Calculated properties

| Crystal | System | Theory | Remark | Energy barrier relative to the adsorbed reactants [eV] | Transition-state energy relative to the separated reactants [eV] | Activation barrier for the reverse reaction, starting from the adsorbed products [eV] | Effective activation barrier E_eff (maximum height of any state above any preceding state, desorption included) [eV] |
|---|---|---|---|---|---|---|---|
| α-cristobalite SiO₂(101) at a hydroxyl coverage of 4.9 nm⁻² (one OH per silanol Si) | reaction Si-O-H* + SiCl4 → Si-O-SiCl3* + HCl (next cycle's ligand exchange; following O-H* + SiCl4 → O-SiCl3* + HCl and then O-SiCl3* + H2O → O-SiCl2(OH)* + HCl and then O-SiCl2(OH)* + H2O → O-SiCl(OH)2* + HCl and then O-SiCl(OH)2* + H2O → O-Si(OH)3* + HCl; the grafted Si is bonded to one O of the surface), 1.63 nm² supercell | r²SCAN+rVV10 | this method missed its lab check on barriers; a higher saddle may lie on the way | 0.85 | 0.39 | 0.97 | 0.85 |